Calculated properties

Crystal, Symmetry, System, Method, Remark, Result
Ta2N, "P-3m1, trigonal", "unsupported 1.47-nm-thick nanosheet with (0001) faces, made, atomic layers: 9, termination: Ta on N (both surfaces), as-cut outer layer spacing: 1.26 Å", RPBE on rescaled r2SCAN geometries, this method missed its lab check on elements' work functions, work function 4.69 eV
MgAl2O4 spinel, -, W interstitial (W_i), DD-RSH-CAM, a lower state may be missing; the guest may have taken a host atom's site; a further charge may be stable; this method missed its lab check, highest stable charge 6 e
"amorphous mixed oxide of indium, gallium and zinc in the atomic proportions 2:1:1", -, "O atom (bonded to 1 In, 2 Ga and 1 Zn; 2.73 Å from the defect) at interstitial H (charge -1; as H on metal; nearest metals Ga at 1.6 Å, In at 2.6 Å, Ga at 2.7 Å, Zn at 2.7 Å and Ga at 2.8 Å)", HSE06 on r2SCAN geometries, such values missed their lab check; a learned potential made the glass; usually not the lowest form at this charge, quadrupole coupling C_Q of ¹⁷O -1.72 MHz
WF6* dissociation into WF5* and F* on the Si-terminated (112) surface of tetragonal WSi2 with 18.5 preadsorbed W atoms per nm², -, slab area 1.24 × 10⁻¹⁴ cm² per cell, r2SCAN+rVV10//rev-vdW-DF2, "the same calculation in rev-vdW-DF2 missed its lab check on clean surfaces' barriers; the layer is metastable; only an estimate, as no saddle converged; it binds differently on the clean surface; the clean surface's value is doubtful", "energy of the transition state less that on the clean surface, both relative to the gas -4.26 eV"